Simulation summary

compound & space group & functional & remark & magnetic moment per atom [Bohr magnetons per atom] & observed \\
\hline
CaFe$_2$O$_6$Si & C2, #5 & r²SCAN & - & 0.00 & - \\
BaF$_6$Pt & R-3m, #166 & HSE06 & - & 0.00 & - \\
K$_2$Te$_5$ & Cmce, #64 & r2SCAN+rVV10 & - & 0.00 & - \\
MgV3O4 & P4/mmm & r2SCAN+U & - & 0.00 & - \\
Cl$_2$K & R-3m, #166 & r²SCAN & - & 0.00 & - \\
Mo$_3$O$_8$Tl & P-3m1, #164 & r²SCAN & - & 0.00 & - \\
NaFeO$_2$·H$_2$O & P2$_1$2$_1$2$_1$, #19 & r2SCAN+rVV10 & - & 0.00 & - \\
Mn$_2$O$_2$P$_2$Sr$_2$Zn & I4/mmm, #139 & r²SCAN & - & 0.00 & - \\
FeO$_4$Rb$_2$Ti & Cmc2$_1$, #36 & r2SCAN+U & the magnetic order is undecided & 0.00 & - \\
KScTe4 & P4/nbm & r²SCAN & - & 0.00 & - \\
BaNbO$_6$ScSr & I-4, #82 & HSE06 & - & 0.00 & - \\
Cl$_8$MnNi$_3$ & R-3m, #166 & r2SCAN+U+rVV10 & - & 0.00 & - \\
BaGeHgS$_4$ & Ama2, #40 & GGA-PBE & - & 0.00 & - \\
Fe$_7$N$_2$Ni & C2/m, #12 & r²SCAN & - & 1.97 & - \\
Cu2ZnTiSe4 & I-4 & r²SCAN & - & 0.00 & - \\
Br$_6$Cs$_2$Ti & Fm-3m, #225 & GGA-PBE & - & 0.00 & - \\
Ga$_2$In$_3$Na$_8$Tl$_3$ & R3m, #160 & r²SCAN & - & 0.00 & - \\
Cu2Mg3S4 & R-3m & r²SCAN & - & 0.00 & - \\
Al$_3$Co$_2$Cu$_3$Ta$_4$ & Amm2, #38 & GGA-PBE & - & 0.00 & - \\
10M martensite GaMnNi$_2$ & C2/m, #12 & r²SCAN & - & 1.15 & GaMnNi2 (phase not stated): saturation moment per atom = 1.04 μB (ground-state moment) \\
Fe$_2$O$_3$ & C2/m, #12 & r2SCAN+U & - & 0.25 & Fe2O3 (γ, defect spinel, Fd-3m): saturation moment per atom = 0.5 μB \\
AgGaB4S8 & C2 & r²SCAN & - & 0.00 & - \\
Mg$_3$Ru$_4$Sb$_3$ & I4/mmm, #139 & r²SCAN & - & 0.00 & - \\
Ti4H3 & Pm-3m & GGA-PBE & - & 0.00 & - \\